Task: estimate the optB88-vdW//r2SCAN+rVV10 result for the reaction CoCp2 → Co(C5H5)* + C5H5* (CoCp2 = bis(cyclopentadienyl)cobalt) at a full inhibitor layer of butanethiol (bound by BuSH → C4H9S* + ½ H2; 6.1 per nm²), less one molecule per cell, on bare Cu(111) (1.48 nm² cell) (remark: not checked against measurements; a surface atom is drawn up, over an unknown barrier; from a constrained structure, not a true saddle).
Answer: apparent activation energy relative to the separated reactants 3.15 eV, transition-state energy relative to the adsorbed state 3.85 eV and TS energy on the inhibited surface relative to that on the uninhibited surface, each at its best site 2.53 eV

Task: estimate the r2SCAN+rVV10 result for the reaction [C4H9S]* + Ta(NMe2)5 → NMe2* + [C4H9S]Ta(NMe2)4 (Ta(NMe2)5 = pentakis(dimethylamido)tantalum) at a full inhibitor layer of butanethiol (bound by BuSH → C4H9S* + ½ H2; 5.7 per nm²) on bare Ru(0001) (1.57 nm² cell) (remark: not checked against measurements; a surface atom is drawn up, over an unknown barrier; an inhibitor lifts off the surface, over an unknown barrier; from a constrained structure, not a true saddle).
Answer: apparent activation energy relative to the separated reactants 7.67 eV and transition-state energy relative to the adsorbed state 8.36 eV

Q: What does r2SCAN+rVV10 give for the reaction Ru(EtCp)2 → Ru(EtCp)* + EtCp* (Ru(EtCp)2 = bis(ethylcyclopentadienyl)ruthenium) at a full inhibitor layer of ethanol (bound by EtOH → C2H5O* + ½ H2; 6.7 per nm²) on bare tungsten(110) (1.48 nm² cell) (remark: not checked against measurements; from a constrained structure, not a true saddle; the inhibitors move aside, over an unknown barrier)?
A: The apparent activation energy relative to the separated reactants is 6.80 eV, the transition-state energy relative to the adsorbed state is 7.46 eV and the TS energy on the inhibited surface relative to that on the uninhibited surface, each at its best site is 10.22 eV.

Task: estimate the optB88-vdW//r2SCAN+rVV10 result for the reaction Ru(tmm)(CO)3 → Ru(tmm)(CO)2* + CO (Ru(tmm)(CO)3 = tricarbonyl(trimethylenemethane)ruthenium) at a full inhibitor layer of butylphosphonic acid (bound by BuPO3H2 + OH* → PC4H10O3* + H2O; 5.4 per nm²), less one molecule per cell, on OH-terminated amorphous Al₂O₃ (7.2 OH nm⁻²) (1.11 nm² cell) (remark: not checked against measurements; a structure isn't fully relaxed; from a constrained structure, not a true saddle; one patch of a glass that a learned potential made; other bonds change too; the reference layer relaxed to a lower form; the slab has a lower form).
Answer: apparent activation energy relative to the separated reactants 5.62 eV, transition-state energy relative to the adsorbed state 6.43 eV and TS energy on the inhibited surface relative to that on the uninhibited surface, each at its best site 5.05 eV